Computed values

[r2SCAN+rVV10] lithium ad-atom on a single freestanding sheet of 2H-phase MoSe2 (remark: depends on the cell's size; not checked against measurements): binding energy of the free neutral atom to the sheet (positive if bound) = 1.68 eV
[r2SCAN+rVV10] iron ad-atom on a single freestanding sheet of 2H-phase MoS2 (remark: not checked against measurements): binding energy of the free neutral atom to the sheet (positive if bound) = 2.08 eV